When the S(O)–Sn(Hf) pair in monoclinic HfO2 (charge -1, spin 1/2, on the O site with 3 Hf at a mean 2.08 Å, about C1 symmetry, nucleus: O with 3 Hf at 2.14 to 2.22 Å, 1 Sn at 2.20 Å and 1 O at 2.46 Å, 2.2 Å from the atom with the most spin) is calculated with r2SCAN on HSE06 geometries (remark: this charge is never the stable one; in a test radical the isotropic part was over 25% off the all-electron value), the Fermi contact hyperfine coupling a_iso of ¹⁷O is -122 MHz and the ¹⁷O anisotropic hfi parameter (A∥ − a)/2 is -12.4 MHz.
When the N(O)–Si(Al) pair in α-Al2O3 (charge +1, spin 1/2, about C1 symmetry, nucleus: O with 1 Si at 1.86 Å and 3 Al at 1.89 to 2.01 Å, 2.56 Å from the atom with the most spin) is calculated with DD-PBE0 on HSE06 geometries, the Fermi contact hyperfine coupling a_iso of ¹⁷O is -8.58 MHz, the ¹⁷O anisotropic hfi parameter (A∥ − a)/2 is -5.47 MHz, the ¹⁷O quadrupolar coupling constant C_Q is 2.81 MHz and the net unpaired spin inside the atomic Voronoi polyhedron is 0.029 electrons.
When Al on Zr's site next to C on O's site in monoclinic ZrO2 (P21/c) (charge +2, spin 1/2, on the O site with 3 Zr at a mean 2.09 Å, about C1 symmetry, nucleus: O with 1 C at 1.34 Å and 2 Zr at 2.10 to 2.36 Å, 1.34 Å from the atom with the most spin) is calculated with HSE06 hybrid DFT, the Fermi contact hyperfine coupling a_iso of ¹⁷O is -10.3 MHz, the ¹⁷O anisotropic hfi parameter (A∥ − a)/2 is -18.6 MHz, the ¹⁷O quadrupolar coupling constant C_Q is -6.96 MHz, the electric field gradient asymmetry parameter is 0.59, the net unpaired spin inside the atomic Voronoi polyhedron is 0.110 electrons and the atomic s spin population ρ_s (PAW sphere) is 0.002 electrons.